First-principles data

Crystal, System, Method, Remark, Result
interstitial O near the interface of amorphous HfO2 on amorphous SiO2, "2.2 Å into the amorphous SiO2 from interface 2, bonded to 1 O + 1 Si at charge 0, bonded to 1 Hf + 1 Si at charge -2", TASK, one site in one model; includes a wider rearrangement of the stack; not converged with the cell's size; the same calculation in HSE06 missed its lab check, (0/-2) charge transition level above the a-HfO2 VBM 0.85 eV
oxygen vacancy near the a-HfO2/a-Al2O3 interface, "distance to interface 2 = 0.3 Å, in a-Al2O3, nearest neighbors 1 × Al, 2 × Hf", r²SCAN, one site in one model; the glass itself may hold the carrier; the defect moves or rebonds away from this site; not converged with the cell's size; a lower structure may be missing; the same calculation in HSE06 missed its lab check, (+2/0) charge transition level above the a-HfO2 VBM 3.99 eV